Computed values

At the HISS level, RhGaS (Pmn2₁) shows a computed Eg (direct) of 1.250 eV.